DFT results

Rb3NiO3 (C2/m); HSE06; calculated Eg: 2.8 eV
orthorhombic SrCaAl (Cmcm); r2SCAN; plasma frequency: 2.77 eV; √⟨v_F²⟩: 4.06 ×10⁵ m/s; interconnect figure of merit ρλ: 30.1 ×10⁻¹⁶ Ω m²; ħω_p,min: 2.25 eV; max. plasma freq.: 3.32 eV; resistivity–mean free path product along the best axis: 21.4 ×10⁻¹⁶ Ω m²
trigonal CdCoPuO₆ (P3̄1c); r²SCAN+U; ΔHf: -1.7 eV atom⁻¹
triclinic C₂₂H₁₈Cu₄I₄N₄S₂ (P1̄); r²SCAN+rVV10; C44: 11.0 GPa; C55: 6.1 GPa; C66: 10.2 GPa; C14: 0.2 GPa; C15: 0.9 GPa; C16: 9.1 GPa